Q: What does DFT-PBEsol give for the (11-20) face of GeSi2C2Sn (P3m1) (7.0-Å-thick slab)?
A: The mean distance to the nearest neighbour is 1.974 Å, the distance between the film's outermost nuclei is 6.845 Å and the shortest distance between two atoms is 1.789 Å.

Q: What does DFT-PBEsol give for the (001) face of orthorhombic dicobalt phosphide (9.8-Å-thick slab)?
A: The mean distance to the nearest neighbour is 2.170 Å, the distance between the film's outermost nuclei is 8.312 Å and the shortest distance between two atoms is 2.126 Å.

Q: What does DFT-PBE give for the (010) surface of LiInSe2 (Pna21) (8.6 Å film)?
A: The mean distance to the nearest neighbour is 2.538 Å, the distance between the film's outermost nuclei is 6.971 Å and the shortest distance between two atoms is 2.469 Å.

Q: What does DFT-PBE give for the (010) face of TiVO4 (Cmmm) (6.6-Å-thick slab)?
A: The mean distance to the nearest neighbour is 1.849 Å, the distance between the film's outermost nuclei is 5.897 Å and the shortest distance between two atoms is 1.781 Å.

Q: What does DFT-PBEsol give for the (111) face of gamma′-NbCo3 (8.3-Å-thick slab)?
A: The mean distance to the nearest neighbour is 2.472 Å, the distance between the film's outermost nuclei is 6.132 Å and the shortest distance between two atoms is 2.456 Å.

Q: What does DFT-r2SCAN give for the (11-20) face of LiCuS (P63/mmc) (5.8-Å-thick slab)?
A: The mean distance to the nearest neighbour is 2.253 Å, the distance between the film's outermost nuclei is 4.363 Å and the shortest distance between two atoms is 2.145 Å.

Q: What does DFT-PBEsol give for the (10-11) face of AgAl4 (R-3m) (5.0-Å-thick slab)?
A: The mean distance to the nearest neighbour is 2.604 Å, the distance between the film's outermost nuclei is 4.140 Å and the shortest distance between two atoms is 2.554 Å.

Task: estimate the DFT-PBEsol result for the (0001) surface of 4H-Cu (P63/mmc) (6.2 Å film) (remark: doubtful).
Answer: mean distance to the nearest neighbour 2.502 Å and shortest distance between two atoms 2.502 Å

Q: What does DFT-PBE give for a two-dimensional (2D) nanosheet of CdNi3O4?
A: The mean distance to the nearest neighbour is 1.919 Å, the height between the outermost atoms is 0.000 Å, the lattice constant a is 5.654 Å, the mean distance from Ni to its 4 nearest neighbours is 1.949 Å and the mean distance from Cd to its 4 nearest neighbours is 2.162 Å.

Q: What does DFT-PBEsol give for the (10-10) face of alpha-lithium nitride (15.6-Å-thick slab)?
A: The mean distance to the nearest neighbour is 2.005 Å, the distance between the film's outermost nuclei is 14.62 Å and the shortest distance between two atoms is 1.925 Å.

Q: What does PBE+D3(BJ) give for a two-dimensional (2D) nanosheet of tetragonal barium tetrafluorostannate (number of layers: 1)?
A: The mean distance to the nearest neighbour is 2.345 Å, the height between the outermost atoms is 8.342 Å and the lattice constant a is 4.391 Å.

Q: What does PBE+D3(BJ) give for a two-dimensional (2D) nanosheet of TaIrS4 (Pmn21) (number of layers: 1)?
A: The mean distance to the nearest neighbour is 2.394 Å, the height between the outermost atoms is 3.337 Å, the lattice constant a is 3.460 Å and the lattice constant b is 11.23 Å.

Task: estimate the DFT-PBEsol result for the (001) surface of Au (Fm-3m) (22.4 Å film).
Answer: mean distance to the nearest neighbour 2.876 Å, distance between the film's outermost nuclei 20.37 Å and shortest distance between two atoms 2.862 Å

Q: What does r²SCAN+D3(BJ) give for a two-dimensional (2D) nanosheet of SbAsO4 (P21/m) (number of layers: 1)?
A: The mean distance to the nearest neighbour is 1.745 Å, the height between the outermost atoms is 3.303 Å, the lattice constant a is 4.787 Å and the lattice constant b is 6.971 Å.

Q: What does DFT-PBE give for the (110) face of TiMoCoAu (P4mm) (9.0-Å-thick slab)?
A: The mean distance to the nearest neighbour is 2.529 Å, the distance between the film's outermost nuclei is 6.957 Å and the shortest distance between two atoms is 2.363 Å.

Q: What does DFT-PBEsol give for the (11-20) face of NbSiC2 (R3m) (4.8-Å-thick slab)?
A: The mean distance to the nearest neighbour is 1.885 Å, the distance between the film's outermost nuclei is 3.332 Å and the shortest distance between two atoms is 1.817 Å.